- α-Al2O3 (space group R-3c), Ge on Al's site next to a vacancy of O, charge -1: r²SCAN (remark: such values missed their lab check, which had only other elements) initial-state Al 2p binding-energy shift from the perfect crystal (one atom 2.3 Å from the defect's centre, the lower in value of 2 sorts there) -0.50 eV, initial-state Al 2p binding-energy shift from the perfect crystal (one atom 2.3 Å from the defect's centre, the higher in value of 2 sorts there) -0.33 eV, initial-state Al 2p binding-energy shift from the perfect crystal (one atom 2.5 Å from the defect's centre) -0.47 eV, initial-state Al 2p binding-energy shift from the perfect crystal (one atom 3.3 Å from the defect's centre) -0.62 eV